First-principles data

polar Pca2₁ Hf$_{0.5}$Zr$_{0.5}$O$_{2}$ containing Ca on 3.12% of cation sites together with compensating O-site vacancies on 1.56% of O sites ((001) film, +1% biaxial strain, Zr$_{16}$Hf$_{15}$CaO$_{63}$ SQS cell, homogeneous polarization switching via the tetragonal phase) was studied in DFT-LDA (remark: the same calculation in r2SCAN+rVV10 missed its lab check; the tetragonal structure is no minimum here, so the path may pass by others; real films switch at far lower fields), where its intrinsic coercive field from the path's steepest slope (forward) equals 10.5 MV/cm and its intrinsic coercive field from the path's steepest slope (backward) equals 9.0 MV/cm. SiMeCl3 adsorbed on amorphous SiO2 with 4.1 OH per nm² (molecular adsorbate, areal density 0.69 nm⁻²) was studied in r2SCAN+rVV10 (remark: one small patch, and a learned potential made the glass; the surface is metastable, as it has a lower form), where its shortest hydrogen bond (O-H···Cl, from the surface's H to the acceptor) equals 2.42 Å, its largest change in Si-Cl bond length on adsorption equals 0.027 Å, its largest change in Si-C bond length on adsorption equals -0.007 Å and its largest change in C-H bond length on adsorption equals -0.001 Å. The reaction Hf-O + H2 → Hf-H + H-O of one molecule with one Hf-O bond in HfO$_{2}$ in the amorphous state (at one representative 2.17 Å Hf–O bond, attacked Hf coordinated by 7 O, leaving O by 4 Hf at 101°, 106° and 130° to that bond) was studied in r2SCAN+rVV10 (remark: not checked against measurements; a learned potential made the glass; the search is unsure in glasses with a metal), where its energy of the molecule beside the bond before it reacts (relative to the free gas and the empty glass) equals 0.36 eV. The reaction HfCp2Me2 → C12H15Hf* + H* (by C-H scission; HfCp2Me2 = bis(cyclopentadienyl)dimethylhafnium) on clean (110) surface of tungsten (1.13 nm² periodic slab, gas held at 10 Pa) was studied in transition-state theory on r2SCAN+rVV10 (remark: this method missed its lab check on sticking probabilities; a higher saddle may lie on the way; a lower path may exist; with estimated vibrations), where its log10 of the reaction probability per collision (250 °C) equals 0.0. Within rev-vdW-DF2, the (011) face of TiSi (titanium silicide) (No. 62) (outer planes as cut: Ti2/Ti2/Si2/Si2 at depths of 0.0/0.7/1.5/2.1 Å, axes: 6.5 × 3.6 × 5.0 Å) (remark: not checked against measurements) is found to have a surface energy (at mid-range chemical potentials) of 3.27 J/m2, a surface energy (Si-poor limit) of 3.10 J/m2 and a surface energy (Si-rich limit) of 3.45 J/m2. Within r2SCAN+rVV10//rev-vdW-DF2, *Al(C$_{2}$H$_{5}$)$_{2}$Br → *Al(C$_{2}$H$_{5}$)Br + *C$_{2}$H$_{5}$ on the Al-terminated (110) facet of Al$_{3}$Ta (remark: the same calculation in rev-vdW-DF2 missed its lab check; no saddle was found on the path; the top lies below the separated reactants or products) is found to have an energy of the proposed path's top above the adsorbed reactant of 0.09 eV and an energy of the proposed path's top relative to the gas-phase reactant of -1.80 eV. the reaction cyclo[CH2CH2CH2CH2CH2CH]* → cyclo[CH2CH2CH2CH2CHCH]* + H* on Si-terminated Mo3Si(110) was studied in optB88-vdW//rev-vdW-DF2 (remark: not checked against measurements), where its reaction energy (each species adsorbed separately) equals 0.95 eV. the intermediate in the aqueous oxidation of the Ge-Si bond of GeH2(SiH3)-SiH3 (a cluster model of SiGe) by HO2⁻ (3 further explicit waters, etchant at 1 mol/L, multistep oxidation; at this point: with the bond whole) was studied in ωB97M-V/SMD//B3LYP-D4, where its Ge-Si Wiberg bond order (bond to the leaving group) equals 0.68, its intrinsic atomic orbital charge on the central Ge equals -0.14 e and its intrinsic atomic orbital charge on the leaving Si equals 0.73 e. the gas-phase dissociative ionization e⁻ + GeCl4(NHMe2) → GeCl4⁺ + HNMe2 + 2 e⁻ was studied in PBE0-D3(BJ)//ωB97X-D3(BJ) (remark: not checked against measurements), where its thermochemical threshold energy at 0 K equals 11.49 eV. Within ωB97M-V//ωB97X-D3(BJ), the gas-phase dissociative electron attachment e⁻ + AlCl(NH2) → AlCl⁻ + NH2 (remark: not checked against measurements) is found to have a thermochemical threshold energy at 0 K of 2.29 eV. Within r2SCAN with semicore states, an O atom (bonded to 3 In and 1 Zn at 1.95 to 2.23 Å) (the lower in coupling of 2 such) in amorphous In-Ga-Zn oxide (In:Ga:Zn = 10:1:1) (defect-free, quenched sample 2) (remark: such values missed their lab check; a learned potential made the glass) is found to have a quadrupole coupling C_Q of ¹⁷O of -2.16 MHz. Within rev-vdW-DF2, an ordered monolayer of the phosphonic acid C18H39O3P (R-PO(OH)2 → RPO3* + H2, R = octadecyl) on pristine (100) facet of Cu (molecules packed at 4.51 per nm², 2 to a cell) (remark: this kind of calculation missed its lab check; such tilts were far too large) is found to have a mean tilt of the tails from the surface normal of 36.5 degrees. Within rev-vdW-DF2, the surface reaction Mo(NH)F$_{5}$(ads) → MoF$_{5}$(ads) + NH(ads) on Mo/N-terminated β-Mo$_{2}$N(001) (remark: this method puts whole depositions too far uphill) is found to have a reaction energy (each species adsorbed separately) of -1.99 eV. The aluminum vacancy in α-Al$_{2}$O$_{3}$ (charge 0, spin 3/2, about C3 symmetry, nucleus: Al with 6 O at 1.86 to 1.97 Å, 3.0 Å from the atom with the most spin, mean of 3 alike) was studied in PBEsol on HSE06 geometries (remark: the ground state is unsure; the isotropic part lacks core polarization), where its isotropic ²⁷Al hyperfine coupling a equals -1.32 MHz and its axial ²⁷Al hyperfine coupling b (A∥ = a + 2b) equals 0.23 MHz. A tungsten dopant on a gallium site in alpha-Ga$_{2}$O$_{3}$ (No. 167) (Δμ$_{i}$ = 0 for all elements, relative to the elemental phases) was studied in hybrid DFT (HSE06) (remark: a hybrid suits this metal reservoir poorly; not checked against measurements), where its formation energy with Fermi level in mid gap equals -0.54 eV, its most stable charge with Fermi level in mid gap equals 3 e, its formation energy with Fermi level at valence band top (charge +3) equals -7.50 eV, its formation energy with Fermi level at valence band top (charge +2) equals -4.70 eV, its formation energy with Fermi level at valence band top (charge +1) equals -1.30 eV and its formation energy with Fermi level at valence band top (charge 0) equals 2.90 eV. [ZrCl$_{4}$(H$_{2}$O)$_{2}$] in water (singlet state, octahedral geometry) was studied in B3LYP-D4/C-PCM with no outer waters, where its shortest bond length from Zr to Cl equals 2.406 Å, its longest bond length from Zr to Cl equals 2.452 Å, its shortest bond length from Zr to water equals 2.252 Å and its longest bond length from Zr to water equals 2.278 Å.